Computed values

According to rev-vdW-DF2//r2SCAN+rVV10, acetone adsorbed on Si(100)-(2×1), with one Cl on each dimer atom (coverage 0.85 per nm², intact) (remark: not checked against measurements; at best metastable, as a reacted form is lower in r2SCAN+rVV10) has an adsorption energy (negative if bound) of -0.24 eV.
At the rev-vdW-DF2 level, gaseous C3H9NOSi (SMILES CC(C)=NO[SiH3]) (from the crystal with space group P21/c, 4 formula units per primitive cell) shows a dipole moment of 2.02 D, a lowest harmonic wavenumber of 61 cm-1 and a mean Si-O bond length of 1.685 Å.
At the PBE0-D3(BJ)/SMD//B3LYP-D4 level, the aqueous reaction H2SO4 + SiF(OH)2(OSiH3) → SiF(OH)2(OS(O)2(OH)) + SiH3(OH) (undissociated molecules at 1 mol/L in pure water, no explicit solvent) (remark: checked against only a few measurements) shows a Gibbs energy of reaction at 25 °C of 29.4 kJ/mol.
According to DFT (r2SCAN), Al impurity at the Sigma 3 (111) symmetric tilt boundary about [11̄0] in bcc Mo (substituting for Mo 2.9 Å from the boundary plane, one solute atom per 0.69 nm²) (remark: this method missed its lab check) has a segregation energy from a substitutional site in bulk Mo (negative if bound) of 0.11 eV.
At the DFT (r2SCAN) level, the Σ7 (321)[-111] symmetric tilt grain boundary in CsCl-type RuAl (remark: not checked against measurements) shows a grain boundary energy of 1.542 J/m² and an excess volume per area of 0.24 Å.
At the RPBE level, a single Cu adatom at a close-packed step on Cu(100) with Al in every other edge site (remark: the added element's arrangement is assumed) shows an energy at the step's foot relative to the terrace of -0.300 eV.
According to PBEsol + Boltzmann transport, RhTe (P63/mmc) (remark: the same calculation in r2SCAN missed its lab check) has a phonon-limited resistivity at 295 K (along a) of 21.8 μΩ cm, a phonon-limited resistivity at 295 K (along c) of 19.5 μΩ cm and a phonon-limited resistivity at 295 K (averaged over directions) of 21.0 μΩ cm.
At the harmonic transition-state theory on RPBE//rev-vdW-DF2 level, the elementary step CH₃C(O)CHC(CH₂)O* → CH₃CCHC(CH₂)O* + O* on CoSi(100) (Co/Si termination, Si precoverage 15.4 nm⁻²) (1.17 nm² cell) (remark: the surface itself rearranges; the layer rearranges into a higher form than its reference, and a lower one may exist) shows a log10 of the backward rate constant in s⁻¹ (300 °C, per site at unit coverages) of -3.4.
According to DFT (r2SCAN), an In atom (bonded to 5 O; 3.88 Å from the defect) at an O vacancy (charge 0; the missing O was bonded to 2 In and 1 Zn; nearest metals In at 1.7 Å, In at 2.0 Å, Zn at 2.6 Å, Ga at 3.4 Å and Ga at 3.7 Å) in amorphous InGaZnO4 (remark: such values missed their lab check, which had only other elements; a learned potential made the glass; the sign means little, as η is near 1) has a quadrupole coupling C_Q of ¹¹⁵In of -188 MHz and a field-gradient asymmetry η of 0.96.
At the transition-state theory on rev-vdW-DF2//r2SCAN+rVV10 level, the reaction O-H* + MoO2Cl2 → O-MoO2Cl* + HCl (first ligand exchange) on OH/H-terminated AlN(101̄0), with one OH per surface Al and one H per surface N (0.93 nm² cell) (remark: r2SCAN+rVV10 missed its lab check on barriers; the products lie above the transition state) shows a log10 of the rate of crossing the barrier in s⁻¹ (from the gas at 1 Torr, per free site, 300 °C) of 4.2, a log10 of the rate of crossing the barrier in s⁻¹ (from the gas at 1 Torr, per free site, 400 °C) of 3.6, a log10 of the rate constant of crossing the barrier in s⁻¹ (from the adsorbed state, 100 °C) of 3.0, a log10 of the rate constant of crossing the barrier in s⁻¹ (from the adsorbed state, 200 °C) of 5.2, a log10 of the rate constant of crossing the barrier in s⁻¹ (from the adsorbed state, 300 °C) of 6.6 and a log10 of the rate constant of crossing the barrier in s⁻¹ (from the adsorbed state, 400 °C) of 7.6.
According to r2SCAN+rVV10, t-ZrO₂:Be (P42/nmc) with 3.12% Be on the cation sublattice and 1.56% charge-compensating V_O on the O sublattice (stress-free, one quasi-random Zr31BeO63 cell) has a mean Bader charge of Be of 1.76 e, a mean Bader charge of Zr of 2.69 e and a mean Bader charge of O of -1.35 e.
According to harmonic transition-state theory on r2SCAN+rVV10//rev-vdW-DF2, Ir(C₂H₅)Cl₂(ads) → IrCl₂(ads) + C₂H₅(ads) on Ir(111) (remark: the same calculation in rev-vdW-DF2 missed its lab check on barriers; only an estimate, as no saddle converged) has a log10 of the forward rate constant in s⁻¹ (200 °C) of 8.2, a log10 of the forward rate constant in s⁻¹ (300 °C) of 8.9 and a log10 of the forward rate constant in s⁻¹ (400 °C) of 9.5.